First-principles data

| Formula | Symmetry | Case | Functional | Result |
|---|---|---|---|---|
| Nb2CN | P63/mmc | B substituting for C, 1 in 8 | HSE06 | electronic DOS in a window of about ±0.4 eV centered on the Fermi energy 0.310 states/eV per atom |
| AgCuGa | P-6m2, hexagonal | - | PBEsol | electronic DOS in a window of about ±0.4 eV centered on the Fermi energy 0.285 states/eV per atom |
| Sr2Rh3CuGa4 | P-4m2, tetragonal | point defect H_i^0, supercell of 30 atoms | HSE06 | electronic DOS in a window of about ±0.4 eV centered on the Fermi energy 0.403 states/eV per atom |
| RhPtSi | F-43m, cubic | point defect Au_Pt, substituted fraction x = 1/8 | SG4 | electronic DOS in a window of about ±0.4 eV centered on the Fermi energy 0.306 states/eV per atom |
| AgCu2 | Cm, monoclinic | - | SCAN+rVV10 | electronic DOS in a window of about ±0.4 eV centered on the Fermi energy 0.287 states/eV per atom |
| Pd2TeSe3 | Pc, monoclinic | point defect Se_Pd^0 (next to 4 Se and 2 Te), supercell of 24 atoms | PBEsol | electronic DOS in a window of about ±0.4 eV centered on the Fermi energy 0.540 states/eV per atom |
| Ni5As | C2/m, monoclinic | point defect Zn_As, substituted fraction x = 1/6 | r²SCAN+rVV10 | electronic DOS in a window of about ±0.4 eV centered on the Fermi energy 1.036 states/eV per atom; spin polarisation near the Fermi level -49.53 %; total magnetization of the cell 12.05 μB; maximum local spin moment 0.670 μB |
| (001)-oriented TaIr surface | Pmma, orthorhombic | film 14.4 angstroms in thickness | PBEsol | electronic DOS in a window of about ±0.4 eV centered on the Fermi energy 0.841 states/eV per atom |
| tellurium | Pm-3m, cubic | point defect In_Te, substituted fraction x = 1/64 | PBEsol | electronic DOS in a window of about ±0.4 eV centered on the Fermi energy 0.574 states/eV per atom |
| NbWSnS6 | - | point defect P_S (next to 2 Nb and 1 W) in a sheet, substituted fraction x = 1/30 | PBEsol | electronic DOS in a window of about ±0.4 eV centered on the Fermi energy 0.349 states/eV per atom |
| Sc2Ag3 | I4/mmm, tetragonal | - | LDA | electronic DOS in a window of about ±0.4 eV centered on the Fermi energy 0.684 states/eV per atom |
| MgMnHfSe4 | Imma, orthorhombic | point defect V_Hf^0, supercell of 28 atoms | BEEF-vdW | electronic DOS in a window of about ±0.4 eV centered on the Fermi energy 0.397 states/eV per atom; total magnetization of the cell 0.014 μB; maximum local spin moment 3.699 μB |